Computed values

Calculations on KSmTe2 (R-3m, No. 166) with DFT-PBEsol yield a N(E) within ~0.2 eV of E_F of 2.475 states/eV per atom, a mean Fermi velocity ⟨v_F⟩ of 0.586 10⁵ m/s, a spin polarization P close to the Fermi level of 95.58 % and a largest local magnetic moment (spin contribution) of 5.282 μ_B.